[r2SCAN] VN (space group P-6m2), interstitial Mg (Mg_{i}) diffusion: QTAIM (Bader) net atomic charge of Mg at the saddle point = 1.60 e, Mg magnetic moment at the saddle point = 0 Bohr magnetons, V_rel (saddle point) = 17.9 Å³, closest Mg-N contact in the saddle-point configuration = 1.82 Å, closest Mg-V contact in the saddle-point configuration = 2.05 Å